Within ωB97X-D3(BJ), the exit-channel complex of the protolysis ZrH$_2$Cl$_2$(g) + H$_2$(g) → ZrH$_3$Cl(g) + HCl(g) (in the singlet electronic state) is found to have a length of the Zr–Cl bond that is cleaved in the reaction of 2.77 Å, a Zr-Cl Mayer bond order (bond broken by the reaction) of 0.32, an interatomic distance for the H–H bond that undergoes cleavage of 3.06 Å, a Mayer bond order of the H-H bond cleaved in the reaction of 0.00, a r_Zr–H (bond formed during the reaction) of 1.85 Å and a Mayer bond order for the zirconium–hydrogen bond established in the course of the reaction of 0.97.